At the BEEF-vdW level, Sn4Si3Ge (space group P3m1) (+1.5% biaxial strain in the (0001) plane, other dimensions held) shows a calculated energy gap of 0.00 eV.
According to HSE06, BaSb (space group Fm-3m) has a calculated energy gap of 0.00 eV.
According to WC, WTiIr<sub>2</sub>O<sub>8</sub> (space group Cmm2) (+1% biaxial strain in the (100) plane) has a calculated energy gap of 0.61 eV.
At the LC-ωPBE level, Cu2HPSe4 (space group P1) shows a calculated energy gap of 5.95 eV.
At the PBEsol+DMFT level, Ni<sub>5</sub>AlSe<sub>2</sub> (space group I4/mmm) shows a calculated energy gap of 0.00 eV.
At the GW (G₀W₀@PBEsol) level, BaSrAg<sub>2</sub>Te<sub>2</sub>F<sub>2</sub> (space group P4mm) shows a calculated energy gap of 2.30 eV.
At the LDA level, Fe2Pd3Au (space group P4/mmm) (spins ferromagnetic) shows a calculated energy gap of 0.00 eV.
At the SCAN+rVV10 level, La<sub>2</sub>TiN<sub>2</sub>S<sub>2</sub> (space group I4/mmm) shows a calculated energy gap of 0.70 eV.
At the AM05 level, BaSrAgBi (space group F-43m) (+2% biaxial strain in the (111) plane) (remark: doubtful: the gap is so narrow that the bands may be crossed or inverted) shows a calculated energy gap of 0.02 eV.
At the DD-PBE0 level, Cs2SrCdSb2 (space group P-4m2) shows a calculated energy gap of 1.25 eV.
At the HSE06 level, BiPbF7 (space group P-1) shows a calculated energy gap of 2.68 eV.
At the PBE0-1/3 level, In2Al6As6BiSb (space group Cm) (+4.5% shear strain between [100] and [010]) shows a calculated energy gap of 1.79 eV.